Crystal  Functional  Remark  Standard deviation σ of the defect transition level between charge states +2 and 0, over sites at the VB top [eV]  Standard deviation among valence-band-edge sites of the +2/0 charge-state transition level referenced to the valence band maximum [eV]
self-trapped holes (a peroxide at charge +2) in amorphous InGaZnO4 of low density (5.53 g/cm³)  DD-PBE0  a learned potential made the glass; not checked against measurements, and a related check on crystals missed  0.23  0.22